formula & system & method & remark & kinetic energy retained by the reflected argon [eV] & kinetic energy of reflected argon normalised to its impact energy (E/E0) [%] & kinetic energy of the H ejected from the front [eV] & exit angle of the H ejected from the front (from the normal) [degrees] & off-normal exit angle of the reflected Ar projectile [degrees] & scattering angle θ of reflected argon (from the direction of incidence) [degrees] \\
\hline
H/Si(111) with one H atop every surface Si atom & one impact of a neutral 25 eV Ar atom, incident along the normal, aimed at a point 0.1 Å from the highest Si atom, on a line that passes 0.10 Å from H 1.5 Å above the top and 0.10 Å from Si at the top, slab at 0 K & r2SCAN molecular dynamics & not checked against measurements; one trajectory, not a mean & 2.50 & 10.0 & 4.89 & 45 & 2 & 178 \\